Computed values

r2SCAN run on AgSbO3 [C2/m] finished: E_f = -1.14 eV per atom
r2SCAN run on hexagonal Ni5CoGe3 [P63/mcm] finished: E_f = -0.20 eV per atom
r2SCAN+rVV10 run on orthorhombic germanium monosulfide [Pnma] finished: E_f = -0.27 eV per atom [experiment: GeS (orthorhombic, Pnma): formation enthalpy = -69 kJ/mol]
r2SCAN+rVV10 run on hexagonal Hf6Be5CsAsTe6 [P-62m] finished: E_f = -0.66 eV per atom